r2SCAN gives an O atom (bonded to 2 Ga and 1 Zn; 3.59 Å from the defect) at an O vacancy (charge 0; the missing O was bonded to 2 Ga and 1 Zn; nearest metals Ga at 1.6 Å, Zn at 1.8 Å, Ga at 2.3 Å, Ga at 2.5 Å and Zn at 3.4 Å) in amorphous oxide of Ga and Zn in the atomic ratio 2:1 (remark: such values missed their lab check; a learned potential made the glass) a ¹⁷O NMR quadrupolar coupling parameter C_Q of 5.50 MHz and an EFG asymmetry parameter η of 0.33.
LAK on r2SCAN geometries gives an O atom (bonded to 2 Ga and 1 Zn at 1.81 to 1.94 Å) (the higher in coupling of 2 such) in amorphous 1:4:1 indium-gallium-zinc oxide (quenched, defect-free, sample ID 4) (remark: such values missed their lab check; a learned potential made the glass) a ¹⁷O NMR quadrupolar coupling parameter C_Q of 5.03 MHz.
LAK on r2SCAN geometries gives an O atom (bonded to 2 Ga and 1 Zn; 3.11 Å from the defect) at interstitial H (charge -1; as a hydroxyl; nearest metals Ga at 2.3 Å, Zn at 2.4 Å, Zn at 2.6 Å, Zn at 2.7 Å and Zn at 2.9 Å) in amorphous oxide of Ga and Zn in the atomic ratio 1:1 (remark: such values missed their lab check; a learned potential made the glass; metals trap two of the electrons) a ¹⁷O NMR quadrupolar coupling parameter C_Q of 4.72 MHz.
LAK on r2SCAN geometries gives an O atom (bonded to 1 In and 2 Ga at 1.85 to 2.14 Å) in amorphous In-Ga oxide (In:Ga = 2:1) (defect-free, quenched sample 3) (remark: such values missed their lab check; a learned potential made the glass) a ¹⁷O NMR quadrupolar coupling parameter C_Q of -2.66 MHz.
r2SCAN with semicore states gives an O atom (bonded to 1 In and 3 Zn at 1.94 to 2.24 Å) in amorphous oxide of In and Zn in the atomic ratio 1:2 (quenched, defect-free, sample ID 5) (remark: such values missed their lab check; a learned potential made the glass) a ¹⁷O NMR quadrupolar coupling parameter C_Q of -1.49 MHz.
HSE06 on r2SCAN geometries gives an O atom (bonded to 4 In; 2.75 Å from the defect) at an O vacancy holding one H (charge +1; as H on metal; the missing O was bonded to 4 In; nearest metals In at 1.9 Å, In at 2.1 Å, In at 2.4 Å, In at 2.6 Å and In at 3.3 Å) in amorphous oxide of In and Zn in the atomic ratio 2:1 (remark: such values missed their lab check; a learned potential made the glass) a ¹⁷O NMR quadrupolar coupling parameter C_Q of -2.28 MHz.
LAK on r2SCAN geometries predicts that an O atom (bonded to 3 Ga; 3.78 Å from the defect) at an O vacancy (charge +2; the missing O was bonded to 2 Ga and 1 Zn; nearest metals Ga at 2.1 Å, Ga at 2.5 Å, Zn at 2.6 Å, Ga at 2.9 Å and Ga at 3.3 Å) in amorphous Ga-Zn oxide (Ga:Zn = 5:1) (remark: such values missed their lab check; a learned potential made the glass; includes a lasting rearrangement of the glass; the sign means little, as η is near 1) has a ¹⁷O NMR quadrupolar coupling parameter C_Q of 3.92 MHz.
LAK on r2SCAN geometries gives an O atom (bonded to 1 Ga and 3 Zn at 1.85 to 2.15 Å) in amorphous oxide of Ga and Zn in the atomic ratio 1:2 (quenched, defect-free, sample ID 3) (remark: such values missed their lab check; a learned potential made the glass) a ¹⁷O NMR quadrupolar coupling parameter C_Q of -2.34 MHz.
r2SCAN with semicore states gives an O atom (bonded to 1 In and 3 Ga at 1.92 to 2.43 Å) in amorphous 2:3:1 indium-gallium-zinc oxide (quenched, defect-free, sample ID 6) (remark: such values missed their lab check; a learned potential made the glass) a ¹⁷O NMR quadrupolar coupling parameter C_Q of 2.67 MHz.
r2SCAN gives an O atom (bonded to 2 Ga and 1 Zn; 2.92 Å from the defect) at an O vacancy (charge 0; the missing O was bonded to 4 Zn; nearest metals Zn at 1.6 Å, Zn at 1.8 Å, Zn at 1.8 Å, Zn at 2.9 Å and Zn at 3.1 Å) in amorphous 1:3:6 indium-gallium-zinc oxide (remark: such values missed their lab check; a learned potential made the glass) a ¹⁷O NMR quadrupolar coupling parameter C_Q of 5.41 MHz and an EFG asymmetry parameter η of 0.50.
r2SCAN predicts that an O atom (bonded to 1 In and 3 Zn; 2.98 Å from the defect) at interstitial H (charge +1; as a hydroxyl; nearest metals Zn at 2.4 Å, In at 2.5 Å, In at 2.6 Å, In at 2.7 Å and In at 3.0 Å) in amorphous 5:1:6 indium-gallium-zinc oxide (remark: such values missed their lab check; a learned potential made the glass; the structure isn't a minimum in HSE06) has a ¹⁷O NMR quadrupolar coupling parameter C_Q of -1.12 MHz and an EFG asymmetry parameter η of 0.27.
LAK on r2SCAN geometries gives an O atom (bonded to 3 In and 1 Ga; 3.84 Å from the defect) at an O vacancy holding one H (charge -1; as H on metal; the missing O was bonded to 1 In, 1 Ga and 1 Zn; nearest metals In at 1.7 Å, Ga at 1.8 Å, Ga at 2.7 Å, Ga at 3.1 Å and In at 3.7 Å) in amorphous In-Ga-Zn oxide (In:Ga:Zn = 3:2:1) (remark: such values missed their lab check; a learned potential made the glass; metals trap two of the electrons, and in HSE06 such forms are almost never as stable as charge +1; includes a lasting rearrangement of the glass) a ¹⁷O NMR quadrupolar coupling parameter C_Q of -1.93 MHz.
r2SCAN predicts that an O atom (bonded to 1 In and 2 Ga; 3.98 Å from the defect) at interstitial H (charge -1; as a hydroxyl; nearest metals Ga at 2.4 Å, In at 2.6 Å, Ga at 2.7 Å, Ga at 2.9 Å and Ga at 2.9 Å) in amorphous oxide of In and Ga in the atomic ratio 1:5 (remark: such values missed their lab check; a learned potential made the glass; metals trap two of the electrons, and in HSE06 such forms are almost never as stable as charge +1) has a ¹⁷O NMR quadrupolar coupling parameter C_Q of 4.60 MHz and an EFG asymmetry parameter η of 0.83.
LAK on r2SCAN geometries gives an O atom (bonded to 2 In and 2 Ga at 1.88 to 2.36 Å) in amorphous oxide of In and Ga in the atomic ratio 1:1 (quenched, defect-free, sample ID 6) (remark: such values missed their lab check; a learned potential made the glass) a ¹⁷O NMR quadrupolar coupling parameter C_Q of 2.79 MHz.
LAK on r2SCAN geometries predicts that an O atom (bonded to 4 In at 2.04 to 2.32 Å) in amorphous oxide of In and Ga in the atomic ratio 3:1 (quenched, defect-free, sample ID 8) (remark: such values missed their lab check; a learned potential made the glass) has a ¹⁷O NMR quadrupolar coupling parameter C_Q of -3.11 MHz.
LAK on r2SCAN geometries predicts that an O atom (bonded to 3 Ga; 3.89 Å from the defect) at an O vacancy holding one H (charge +1; as H on metal; the missing O was bonded to 3 Ga; nearest metals Ga at 1.8 Å, Ga at 2.1 Å, Ga at 2.4 Å, Ga at 3.2 Å and Ga at 3.5 Å) in amorphous-phase Ga2O3 (remark: such values missed their lab check; a learned potential made the glass) has a ¹⁷O NMR quadrupolar coupling parameter C_Q of 5.15 MHz.